| Crystal | Symmetry | System | measured | Theory | Remark | Result |
|---|---|---|---|---|---|---|
| zinc-blende CdS | F-43m | I dopant on a S site (I_S), 3.7% I substitution | undoped CdS (sphalerite, F-43m): band gap = 2.42 eV (298 K) | HLE16 | - | calculated largest eigenvalue gap in the neighborhood of the Fermi level 2.506 eV; calculated highest occupied to lowest unoccupied eigenvalue gap 0.000 eV |
| HfO₃Sr | Cmcm | Mg dopant on a Sr site (Mg_Sr) (4-fold site), 12.5% Mg substitution | undoped HfO3Sr (cubic perovskite, Pm-3m): band gap = 6.1 eV | DD-RSH-CAM | - | calculated largest eigenvalue gap in the neighborhood of the Fermi level 7.007 eV; calculated highest occupied to lowest unoccupied eigenvalue gap 7.007 eV |
| ordered Mg₀.₂Zn₀.₈Te | I-4m2 | Ga dopant on a Zn site (Ga_Zn) (site 1 of 2), 1 in every 12 substituted | - | SevenNet-0 (machine-learned potential) | - | substitution energy 0.32 eV |
| Sb₂Te₃ | Fdd2 | Cd dopant on a Sb site (Cd_Sb), 1 in every 12 substituted | - | DFT-PBEsol | - | calculated highest occupied to lowest unoccupied eigenvalue gap 0.000 eV |
| AuCa₂Pt | P4/mmm | - | - | DFT-PBEsol | without LO-TO splitting | highest phonon wavenumber at q = 0 (without LO–TO splitting) 246 1/cm |
| O₃SiZn | Pnc2 | (010) face, 10.8 Å thick | - | optB88-vdW | - | IP 6.75 eV |
| Mg₅Sn₂ | C2/c | neutral antisite Mg on the Sn sublattice (Mg_Sn), supercell of 28 atoms, under magnesium-rich conditions | - | DFT-HSE06 | doubtful: it includes the strain energy of another functional's geometry | formation energy 0.25 eV |
| Au₄Pd₂Sr | I4/mmm | (100) face, 3.5 Å thick | - | r2SCAN+SOC | - | WF 5.38 eV |
| NiAs-type TiSe | P63/mmc | Y substituting for Ti, 1 in 18 | - | DFT-PBEsol | - | electronic DOS in a window of about ±0.4 eV centered on the Fermi energy 0.639 states/eV per atom |
| Hf₂RhZn | P4/mmm | (110) face, 4.6 Å thick | - | DFT-HSE06 | - | calculated band-gap energy 0.00 eV |
| Ni₂PdS₄ | I4₁/amd | Mn dopant on a Ni site (Mn_Ni), 1 in every 8 substituted | - | AM05 | doubtful: it includes the strain energy of another functional's geometry | substitution energy -0.60 eV |
| ordered Cs₀.₅Rb₀.₅AuO | Immm | - | - | DFT (LDA) | doubtful: it includes the strain energy of another functional's geometry | mixing energy relative to RbAuO and CsAuO in the I4/mmm structure 5.763 meV atom⁻¹ |